Calculated properties

1. CuGaBr4 (P-42c): r2SCAN cell volume per atom 29.6 Å^3/atom